Formula  Symmetry  System  Method  Remark  Result
a-InGaO (In:Ga = 2:1)  -  O atom (bonded to 1 In and 2 Ga; 3.71 Å from the defect) at interstitial H (charge +1; as a hydroxyl; nearest metals Ga at 2.4 Å, In at 2.6 Å, Ga at 2.7 Å, In at 2.7 Å and Ga at 2.8 Å)  r²SCAN  not checked against measurements; a learned potential made the glass; without the cell's charged background, about 0.2 eV higher per unit of positive charge; with the core hole its sign may differ  initial-state O 1s core-level binding energy shift relative to the O average in the defect-free film 0.24 eV; ΔE_B(O 1s, initial state) with respect to the same site in the defect-free cell 0.11 eV
the reaction HCOOH* → CHOH* + O* on Ir(111) precovered with 3.9 CO per nm²  -  1.03 nm² cell  harmonic transition-state theory on rev-vdW-DF2  this method missed its lab check on clean surfaces' barriers  200 °C forward rate constant, log10(k/s⁻¹) 1.2; 300 °C forward rate constant, log10(k/s⁻¹) 3.2; 400 °C forward rate constant, log10(k/s⁻¹) 4.5; log10 of the backward rate constant in site⁻¹ s⁻¹ at 300 °C and unit coverages 5.8; log10 of the reactive sticking coefficient at 300 °C, neglecting site blocking by the layer -8.3
gaseous Hf(CH2Ph)Cl3  -  name: (benzyl)trichlorohafnium  G0W0@ωB97X-D3(BJ)//ωB97X-D3(BJ)  not checked against measurements  negative of the energy of occupied level 7 relative to vacuum, counted from the highest, degenerate levels grouped 12.4 eV; negative of the energy of occupied level 8 relative to vacuum, counted from the highest, degenerate levels grouped 12.6 eV; negative of the energy of occupied level 9 relative to vacuum, counted from the highest, degenerate levels grouped 12.8 eV; negative of the energy of occupied level 10 relative to vacuum, counted from the highest, degenerate levels grouped 12.9 eV; negative of the energy of occupied level 11 relative to vacuum, counted from the highest, degenerate levels grouped 13.3 eV; negative of the energy of occupied level 12 relative to vacuum, counted from the highest, degenerate levels grouped 14.0 eV
(101) surface of α-cristobalite SiO2 with 4.9 Q³ silanols/nm²  -  band of the O-C stretch of CH3 bonded to O (the 3rd highest in wavenumber of 3 such; one mode per cell) at the reacting site before the step O-Hf(OMe)3* + H2O → O-Hf(OH)(OMe)2* + MeOH (earlier: Hf(OMe)4 monomer binds at O-H and loses OMe as MeOH), 1.6 nm² surface cell  r²SCAN+rVV10  such values missed their lab check in r2SCAN+rVV10  harmonic frequency ω 1066 cm^-1; harmonic wavenumber with deuterium substituted for hydrogen 1047 cm^-1
Sb-substituted GaN in the layered hexagonal phase, kept flat, with Sb at 16.7% cation-site occupancy  -  fully relaxed, single Ga40Sb8N48 SQS  GGA-PBEsol  not checked against measurements  unit-cell parameter a 3.290 angstrom; lattice parameter c 5.410 angstrom
Si diffusion along the bcc-Mo Σ13 (510)[001] symmetrical tilt grain boundary  -  -  r²SCAN  this method missed its lab check  total activation energy for diffusion along [001] 2.57 eV
layered hexagonal GaN alloyed with Ca and Zr (16.7% and 16.7% of the cation sublattice, respectively), flat layers imposed  -  0% biaxial strain relative to the wurtzite phase's (0001) plane, one Ga32Ca8Zr8N48 SQS cell  r²SCAN+rVV10  -  average Bader charge of Ga 1.64 e; average Bader charge of Ca 1.42 e; average Bader charge of Zr 2.31 e; average Bader charge of N -1.72 e
N substituting for O near the a-SiO2/a-InGaZnO4 interface  -  site in the amorphous SiO2 film, 5.5 Å off interface 1, CN = 2 (Si)  HSE  one site in one model; a metastable level; includes a wider rearrangement of the stack; not converged with the cell's size; an unsure charge correction; this method missed its lab check; includes rebonding  vertical charge transition level above the VBM of amorphous InGaZnO4 (charge +5 → +4) 1.84 eV; E_rel (q: +5 → +4, after the vertical transition) 1.45 eV; ΔQ (+5/+4) 7.1 amu^½ Å
β-Si3N4(0001) surface with 6.0 NH2/nm² and 6.0 NH/nm²  -  reaction Ta-N-H* + AlCl3 → Ta-N-AlCl2* + HCl (next cycle's ligand exchange; following N-H* + TaCl5 → N-TaCl4* + HCl and then N-TaCl4* + NH3 → N-TaCl3(NH2)* + HCl and then N-TaCl3(NH2)* + NH3 → N-TaCl2(NH2)2* + HCl and then N-TaCl2(NH2)2* + NH3 → N-TaCl(NH2)3* + HCl and then N-TaCl(NH2)3* + NH3 → N-Ta(NH2)4* + HCl; the grafted Ta is bonded to one NH of the surface), cell area 1.50 nm²  rev-vdW-DF2//r²SCAN+rVV10  r2SCAN+rVV10 missed its lab check on barriers; a higher saddle may lie on the way; a lower path may exist; the path ends above the lowest product, and the step's own rise may be far lower  effective activation barrier E_eff (maximum height of any state above any preceding state, desorption included) 2.07 eV
polar Pca2₁ HfO2 containing Lu on 6.25% of cation sites together with compensating O-site vacancies on 1.56% of O sites  -  (001) thin film, in-plane biaxial strain -2%, one Hf30Lu2O63 quasirandom supercell, homogeneous ferroelectric switching with the path passing through the tetragonal polymorph  GGA-PBEsol  the same calculation in r2SCAN+rVV10 missed its lab check; real films switch at far lower fields  intrinsic coercive field from the maximum slope of the switching path, forward 14.5 MV/cm; E_c (intrinsic, max. path slope, backward) 12.2 MV/cm
Mg-substituted ZnS in the rocksalt structure (Mg cation-site fraction 50%)  -  fully relaxed, single Zn24Mg24S48 SQS  HSE06 on r²SCAN+rVV10 geometries  not checked against measurements  valence-band-edge shift from the wurtzite phase, referenced to the anions 0.47 eV; conduction band minimum relative to that of the wurtzite phase, anion-aligned -1.71 eV
SiClCH3 on Co/Si-terminated CoSi2(110)  -  -  RPBE//rev-vdW-DF2  the same calculation in rev-vdW-DF2 missed its lab check  formation energy relative to CH4(g), SiH4(g), HCl(g) and H2(g) -0.60 eV
thermal ALD of HfSi on Si-terminated HfSi(210) (axes b < c < a) from Hf(CH3O)(MeCp)2(CH3), then SiH4, then H2  -  doses: 10 Pa for 2 s then 100 Pa for 10 s then 100 Pa for 10 s, with 5 s purges  a mean-field microkinetic model on optB88-vdW//rev-vdW-DF2 (worse than guessing on published processes)  this model missed its lab check; the model has no sink for the precursor's carbon, so any that stays limits growth; no growth of HfSi, with solid SiC favoured; that may be false, as this functional puts deposition too far uphill  net number of Hf atoms deposited per unit area per cycle at 400 °C 0.00 atoms/nm²; net number of Si atoms deposited per unit area per cycle at 400 °C 0.00 atoms/nm²
amorphous oxide with a metal composition of In:Ga:Zn = 1:2:1  -  Ga atom (bonded to 4 O; 2.38 Å from the defect) at interstitial H (charge +1; as a hydroxyl; nearest metals Ga at 2.4 Å, Ga at 2.8 Å, Ga at 2.8 Å, Zn at 2.8 Å and Ga at 2.9 Å)  LAK on r²SCAN geometries  such values missed their lab check; a learned potential made the glass; includes a lasting rearrangement of the glass  ⁷¹Ga quadrupolar coupling constant C_Q -18.7 MHz
zinc-blende GaAs  F-43m  Te on As's site next to a vacancy of Ga, charge 0, spin 1, about C3v symmetry, nucleus: Ga with 4 As at 2.45 to 2.46 Å, 4.85 Å from the atom with the most spin, mean of 3 alike  DD-PBE0 on HSE06 geometries  the ground state is unsure; probably depends on the cell's size; the isotropic part lacks core polarization  A_iso(⁶⁹Ga) -6.26 MHz; axial hyperfine coupling constant b of ⁶⁹Ga (with A∥ = a + 2b) 0.20 MHz
rearranged, initially bare m-ZrO2(001) slab with O replaced at an areal density of 5.6 nm⁻² by 2 Cl per O  -  reaction O(surface) + Cl2(g) → 2 Cl(surface) + 1/2 O2(g), 1.07 nm² supercell  r²SCAN+rVV10  not checked against measurements; a rebuilt layer, which a real surface needn't reach  mean reaction energy between zero coverage and this coverage -0.86 eV
Si-Si oxidation in the Si(SiH3)(OH)2-SiH3 silicon cluster model by Cl2(aq)  -  +3 explicit H2O, 1 M etchant, 1-step oxidation  PBE0-D3(BJ)/SMD//B3LYP-D4  this method missed its lab check; the change with temperature is unreliable  log10 of the Eyring rate constant per bond (s⁻¹) at 80 °C and 1 M etchant 4.2
the product complex of the gas-phase ligand exchange Pt(CH3)2(CO)2 + AlH3 → PtH(CH3)(CO)2 + AlH2(CH3)  -  singlet  ωB97X-D3(BJ)  -  relative entropy at 298 K and 1 bar (vs. separated reactants) -131.6 J/(mol K); length of the additional Pt-Al bond between the two reactants 2.66 angstrom; MBO(Pt–Al) for the additional bond between reactants 1 and 2 0.37; Σq_Hirshfeld (atoms of reactant 1) 0.14 e
bilayer of GaSe-type GaInS2 (S-In-Ga-S from the bottom) on HfSe2 midway between AbC AbbA and AbC BccB stacking  -  stacking listed bottom to top, anions in uppercase, layers strained to a common in-plane lattice constant  rev-vdW-DF2  not checked against measurements  electrostatic potential step Δφ across the slab (vacuum above minus below) 310.5 mV
c-boron nitride  -  interstitial Pd atom (Pd_i)  HSE  -  d_min(Pd–N), q = +3 1.88 angstrom; d_min(Pd–B), q = +2 1.89 angstrom; d_min(Pd–B), q = 0 1.87 angstrom; d_min(Pd–B), q = -2 1.75 angstrom
bare Co(0001)  -  band of the C-C stretch of CH bonded to two C (mixed with the bend of CH bonded to two C and Co; the 4th highest in wavenumber of 4 such; one mode per cell) at the reacting site after the step aniline → NHPh* + H* (aniline dissociates at a bond to H), 0.8 nm² cell  r²SCAN+rVV10  such values missed their lab check in r2SCAN+rVV10; the product may have lower forms  harmonic frequency ω 937 cm^-1
amorphous oxide with a metal composition of In:Ga:Zn = 10:1:1  -  Zn atom (bonded to 4 O; 2.95 Å from the defect) at interstitial H (charge -1; as a hydroxyl; nearest metals In at 2.6 Å, In at 2.6 Å, In at 2.8 Å, In at 2.9 Å and Zn at 2.9 Å)  LAK on r²SCAN geometries  such values missed their lab check; a learned potential made the glass; metals trap two of the electrons, and in HSE06 such forms are almost never as stable as charge +1; includes a lasting rearrangement of the glass  ⁶⁷Zn NMR quadrupolar coupling parameter C_Q 29.6 MHz
Si(111) slab with every first-layer Si terminated by a single OH  -  surface O atom (bonded to H, and to In of the adsorbate; accepting 2 H bonds from O, donating an H bond to O; 1.3 Å above the adsorbate-free surface's top heavy atom) beside reacted InMe3 (split into C2H7InO (with OH from the slab, with no bond to the surface) and CH3 (on Si)), adsorbate coverage of 0.87 per nm²  HSE06 ΔSCF on r²SCAN+rVV10 geometries  its lab check passed, but had no case like this; an idealized termination; other products may be lower  O 1s BE (vs. E_vac of the adsorbate-free surface, one-point calibration to experiment) 535.59 eV
zinc-blende gallium phosphide  No. 216  pair made of Mg substituting for Ga and Mg substituting for Ga (MgGa–MgGa), charge state -1, total spin 1/2, approximate point group C2v  HSE  probably depends on the cell's size  total gallium spin population 0.03 electrons; total magnesium spin population 0.06 electrons; total phosphorus spin population 0.91 electrons
tetragonal MgZnSe2  No. 115  Li substituting for Zn (LiZn), ordered phase of the alloy  HSE  this charge state isn't settled  d_min(Li–Se), q = +1 2.38 angstrom; Δr(Li) from the lattice site, q = +1 0.57 angstrom
alpha-aluminum oxide  -  pair made of C substituting for O and C substituting for O (CO–CO), charge -1, spin 1/2, about C1 symmetry, nucleus: C with 1 C at 1.59 Å and 4 Al at 1.92 to 2.13 Å, part of the defect, 1.59 Å from the atom with the most spin  PBEsol on HSE06 geometries  -  A_iso(¹³C) 0.56 MHz; b(¹³C) (where A∥ = a + 2b) 20.2 MHz; site spin magnetisation (Voronoi-cell integration) 0.194 electrons
amorphous oxide with a metal composition of In:Ga:Zn = 2:1:1  -  O atom (of those within 4 Å) whose 1s level changes most at an O vacancy holding one H (charge +1)  HSE06 on r²SCAN geometries  such values missed their lab check; a learned potential made the glass; some sites include a lasting rearrangement of the glass  ¹⁷O C_Q magnitude (mean of the 5 sites with 3 In and 1 Ga neighbors) 2.38 MHz
EI fragmentation Mn(NH2)(CO)3 + e⁻ → [NH2]⁺ + Mn(CO)3 + 2e⁻ (gas phase)  -  -  r²SCAN-D4//ωB97X-D3(BJ)  not checked against measurements; the double hybrid and the other functionals disagree  thermodynamic threshold energy at 0 K 14.52 eV
IrAl3  P63/mmc  Na3As-type structure, in tension along [0001], other stresses relaxed  r²SCAN  this method missed its lab check  ideal tensile strength (first maximum of the true stress) 26.7 GPa; ratio of theoretical strength to Young's modulus (σ_th/E) 0.075
the aqueous equilibrium [Fe(C3H4N2)(H2O)5]²⁺ + C3H4N2 ⇌ [Fe(C3H4N2)2(H2O)4]²⁺ + H2O  -  ligand, in any protonation state: pyrazole  r²SCAN-D4/SMD//B3LYP-D4 with no outer waters  the same calculation in ωB97M-V/SMD missed its lab check; the method's mean absolute error on like measurements is 10.1 log units  log10 of the stability constant at 25 °C -0.3
C  Fd-3m  Be on C's site, charge -1, spin 1/2, about C3v symmetry, nucleus: C with 4 C at 1.53 to 1.55 Å, 4.02 Å from the atom with the most spin, mean of 3 alike  HSE  -  A(¹³C) principal value (smallest in magnitude) 4.09 MHz; principal ¹³C hyperfine coupling constant of intermediate magnitude 4.26 MHz; largest-magnitude principal value of the ¹³C hyperfine tensor 12.2 MHz; core polarisation term of the ¹³C isotropic HFCC -2.48 MHz
antiferrodistortive STO  -  Mn substituting for Ti (MnTi), charge 0, spin 3/2, about C1 symmetry, nucleus: O with 1 Ti at 1.91 Å, 1 Mn at 1.96 Å and 3 Sr at 2.68 to 2.77 Å, 1.96 Å from the atom with the most spin  DD-PBE0 on HSE06 geometries  some of the distortion may be the host's own; its structure isn't quite that of the measured centre  Fermi contact hyperfine coupling a_iso of ¹⁷O 0.59 MHz; ¹⁷O anisotropic hfi parameter (A∥ − a)/2 1.68 MHz; quadrupolar coupling constant χ of oxygen-17 -3.45 MHz; site spin magnetisation (Voronoi-cell integration) 0.011 electrons